Simulation summary

Ca-Pt-Zn compound CaPtZn2 (Cmcm, orthorhombic), (170) facet
functional: DFT (r2SCAN)
surface energy γ: 0.91 J m-2

Y5BSe4(001) surface (I4/m, tetragonal)
functional: DFT (r2SCAN)
surface energy γ: 0.64 J m-2

DyNi6Si4 (dysprosium nickel silicide) (P-6m2, hexagonal), (30-31) facet, spin-paired calculation
functional: DFT (r2SCAN)
surface energy γ: 1.87 J m-2

Cd2ZnSe3 (cadmium zinc selenide) (Imm2, orthorhombic), (100) facet
functional: DFT (r2SCAN)
surface energy γ: 0.37 J m-2

Sm-Rh-Sn compound SmRhSn (P-62m, hexagonal), (10-10) facet
functional: DFT (r2SCAN)
surface energy γ: 1.32 J m-2

HoBi(AsO4)2 (I-4m2), (100) surface
functional: DFT (r2SCAN)
surface energy γ: 0.56 J m-2

CuInSnSe4 (I-4), (103) surface
functional: r2SCAN+rVV10
remark: may be polar
surface energy γ: 0.61 J m-2

ZrSiSe (P4/nmm), (001) surface
functional: DFT (r2SCAN)
surface energy γ: 0.15 J m-2

GdY2Ni9 (R-3m), (10-14) surface
functional: DFT (r2SCAN)
surface energy γ: 1.86 J m-2

Ba3Cu4As4 (barium copper arsenide) (Immm, orthorhombic), (110) facet
functional: DFT (r2SCAN)
surface energy γ: 0.52 J m-2

Ca-La-Zn compound CaLaZn10 (Pmmm, orthorhombic), (013) facet
functional: DFT (r2SCAN)
surface energy γ: 1.15 J m-2

Sb8Te9(01-15) surface (R-3m, rhombohedral)
functional: DFT (r2SCAN)
remark: perhaps lowered by a distortion
surface energy γ: 0.26 J m-2

βII-Li2FeSiO4(110) surface
functional: DFT (r2SCAN)
surface energy γ: 0.69 J m-2

ilmenite-type CuVO3(20-25) surface (R-3, rhombohedral)
functional: DFT (r2SCAN)
surface energy γ: 0.61 J m-2

Sc4ZrO (scandium zirconium oxide) (C2/c, monoclinic), (100) facet
functional: DFT (r2SCAN)
surface energy γ: 1.36 J m-2

LuMn2O5 (lutetium manganese oxide) (Pbam, orthorhombic), (201) facet
functional: DFT (r2SCAN)
surface energy γ: 1.23 J m-2

Na3Y3(BO3)4(0001) surface (P6_3mc, hexagonal)
functional: r2SCAN+rVV10
surface energy γ: 1.24 J m-2

Zr2CuGe4 (zirconium copper germanide) (Cmcm, orthorhombic), (171) facet
functional: DFT (r2SCAN)
surface energy γ: 1.45 J m-2

Pt5Ge (platinum germanide) (C2/m, monoclinic), (110) facet
functional: DFT (r2SCAN)
surface energy γ: 1.47 J m-2

BaY2MgO5 (barium yttrium magnesium oxide) (Pnma, orthorhombic), (011) facet
functional: DFT (r2SCAN)
surface energy γ: 1.27 J m-2

rock-salt LaN (Fm-3m), (210) surface
functional: DFT (r2SCAN)
surface energy γ: 0.87 J m-2

Ba6SnO2 (barium tin oxide) (C2/m, monoclinic), (111) facet
functional: r2SCAN+rVV10
surface energy γ: 0.33 J m-2

kesterite Cu2ZnGeTe4(114) surface
functional: r2SCAN+rVV10
surface energy γ: 0.58 J m-2

Al11Se16 (aluminum selenide) (P-4m2, tetragonal), (211) facet
functional: DFT (r2SCAN)
surface energy γ: 0.34 J m-2